1. OH-functionalized amorphous SiO$_{2}$ at 4.1 OH/nm², etch step (*O)2SiF2 + H2O(g) + H2O(g) → (*O)SiF2(OH) + *OH + H2O(g) (H2O breaking the Si-O back bond, with a second H2O as the proton's relay; once the site has reacted with 1 HF), at the Si that starts bonded to F at 1.57, F at 1.58, O at 1.60 and O at 1.61 Å, whose 1.61 Å bond breaks, 1.45 nm² cell: r2SCAN+rVV10 (remark: one patch of a glass that a learned potential made; one site of one small amorphous model; the surface is metastable, as it has a lower form) Si-O distance at the transition state (a bond that the reaction forms) 1.67 Å, O-H distance at the transition state (a bond that the reaction forms, shorter of two) 1.03 Å, O-H distance at the transition state (a bond that the reaction forms, longer of two) 1.30 Å, O-H distance at the transition state (a bond that the reaction breaks, shorter of two) 1.14 Å, O-H distance at the transition state (a bond that the reaction breaks, longer of two) 1.54 Å, scissile Si–O bond length in the transition structure 1.86 angstrom